Simulation summary

Al2GaSc3ZnO10 (P2_1/c) was studied in r2SCAN meta-GGA, where its calculated density equals 4.43 g/cc, its energy above the lowest-energy combination of other phases equals 37 meV atom⁻¹ and its cohesive energy equals 6.22 eV/atom.
NaLi5Cu3Sn3 intermetallic (P3m1) was studied in r2SCAN meta-GGA, where its calculated density equals 5.09 g/cc, its energy above the lowest-energy combination of other phases equals 34 meV atom⁻¹, its cohesive energy equals 2.81 eV/atom and its N(EF) equals 0.28 per eV per atom.
Within r²SCAN+rVV10, the lithium tin selenide Li2SnSe3 (Cmc2_1) is found to have a calculated density of 3.98 g/cc, an energy above the lowest-energy combination of other phases of 24 meV atom⁻¹ and a cohesive energy of 3.39 eV/atom. When Li2SnSe3 (monoclinic) is measured, the density is 4.078 g/cm³ (single crystal, calculated from X-ray cell).
Within r2SCAN meta-GGA, ordered Sn0.5Ge0.5O2 (P2/c) is found to have a calculated density of 6.77 g/cc, an energy above the lowest-energy combination of other phases of 35 meV atom⁻¹ and a cohesive energy of 4.89 eV/atom.
Hf3Os2Sn2 (I4/mmm) was studied in r2SCAN meta-GGA, where its calculated density equals 13.45 g/cc, its cohesive energy equals 6.39 eV/atom and its N(EF) equals 0.62 per eV per atom.
the bismuth palladium bromide Bi14PdBr16 (P-1) was studied in r²SCAN+rVV10, where its calculated density equals 6.70 g/cc, its energy above the lowest-energy combination of other phases equals 17 meV atom⁻¹ and its cohesive energy equals 2.62 eV/atom.
La2Tm3Ru2 intermetallic (C2/c) was studied in r2SCAN meta-GGA, where its calculated density equals 8.85 g/cc, its energy above the lowest-energy combination of other phases equals 0 meV atom⁻¹ and its N(EF) equals 0.90 per eV per atom.
the mercury zinc beryllium telluride HgZnBe2Te4 (I-4) was studied in r²SCAN+rVV10, where its calculated density equals 6.25 g/cc, its energy above the lowest-energy combination of other phases equals 15 meV atom⁻¹ and its cohesive energy equals 2.92 eV/atom.
the magnesium zinc oxide MgZn2O3 (Immm) was studied in r2SCAN meta-GGA, where its calculated density equals 5.87 g/cc, its energy above the lowest-energy combination of other phases equals 65 meV atom⁻¹ and its cohesive energy equals 4.21 eV/atom.
Within r2SCAN meta-GGA, Zn2Al (P4/nmm) is found to have a calculated density of 5.86 g/cc, an energy above the lowest-energy combination of other phases of 22 meV atom⁻¹, a cohesive energy of 2.15 eV/atom and a N(EF) of 0.29 per eV per atom.
the scandium nickel silicide ScNi4Si (P-6m2) was studied in r2SCAN meta-GGA, where its calculated density equals 6.72 g/cc, its energy above the lowest-energy combination of other phases equals 100 meV atom⁻¹, its cohesive energy equals 5.03 eV/atom and its N(EF) equals 0.54 per eV per atom.
Within r2SCAN meta-GGA, BaRuO3 (P63/mmc) is found to have a calculated density of 6.78 g/cc, an energy above the lowest-energy combination of other phases of 11 meV atom⁻¹, a cohesive energy of 5.41 eV/atom and a N(EF) of 0.25 per eV per atom.
the copper gallium iridium oxide Cu3Ga2IrO6 (C2/m) was studied in r²SCAN+U, where its calculated density equals 7.57 g/cc and its energy above the lowest-energy combination of other phases equals 45 meV atom⁻¹.
Zr2OsPd2Cd2 intermetallic (I4/mmm) was studied in r2SCAN meta-GGA, where its calculated density equals 10.58 g/cc, its energy above the lowest-energy combination of other phases equals 22 meV atom⁻¹, its cohesive energy equals 4.78 eV/atom and its N(EF) equals 0.44 per eV per atom.
Within r²SCAN+rVV10, InSb2Se3S3 (P2/m) is found to have a calculated density of 5.15 g/cc, an energy above the lowest-energy combination of other phases of 80 meV atom⁻¹, a cohesive energy of 3.15 eV/atom and a N(EF) of 0.28 per eV per atom.
Within r²SCAN+D4, WTa2SeS5 (Cm) is found to have a calculated density of 7.38 g/cc, an energy above the lowest-energy combination of other phases of 20 meV atom⁻¹ and a N(EF) of 0.52 per eV per atom.
the iridium gallium germanide Ir2GaGe2 (P-4c2) was studied in r2SCAN meta-GGA, where its calculated density equals 12.61 g/cc, its energy above the lowest-energy combination of other phases equals 122 meV atom⁻¹, its cohesive energy equals 5.23 eV/atom and its N(EF) equals 0.56 per eV per atom.
Within r²SCAN0, Pt6ZnMgSr4F36 (P-1) is found to have a calculated density of 5.52 g/cc and an energy above the lowest-energy combination of other phases of 34 meV atom⁻¹.
the strontium gallium bromide SrGa2Br6 (R3) was studied in vdW-DF-cx, where its calculated density equals 3.78 g/cc and its energy above the lowest-energy combination of other phases equals 20 meV atom⁻¹.
Within r2SCAN meta-GGA, the zinc platinum ruthenium oxide ZnPt2Ru3O12 (Cmm2) is found to have a calculated density of 8.23 g/cc, an energy above the lowest-energy combination of other phases of 6 meV atom⁻¹, a cohesive energy of 4.66 eV/atom and a N(EF) of 0.28 per eV per atom.
BeCdPo2 (I-42d) was studied in r²SCAN+rVV10, where its calculated density equals 7.32 g/cc, its energy above the lowest-energy combination of other phases equals 13 meV atom⁻¹ and its cohesive energy equals 2.72 eV/atom.
Within r2SCAN meta-GGA, Zr3Ir (I-42m) is found to have a calculated density of 9.30 g/cc, an energy above the lowest-energy combination of other phases of 1 meV atom⁻¹, a cohesive energy of 6.62 eV/atom and a N(EF) of 1.00 per eV per atom.
In2BeSiS4 (P-1) was studied in r2SCAN meta-GGA, where its calculated density equals 3.43 g/cc and its cohesive energy equals 3.85 eV/atom.
Within r2SCAN meta-GGA, the thorium magnesium aluminum silicide ThMgAl44Si14 (P4/m) is found to have a calculated density of 3.14 g/cc, an energy above the lowest-energy combination of other phases of 192 meV atom⁻¹, a cohesive energy of 3.70 eV/atom and a N(EF) of 0.38 per eV per atom.